Calculated properties

LiAg2Cu2 [Cmcm]
functional: r2SCAN+SOC
remark: doubtful: it includes the strain energy of another functional's geometry
energy of mixing from Ag3Cu2 and Li3Cu2 in the I4/mmm structure: -81.51 meV/atom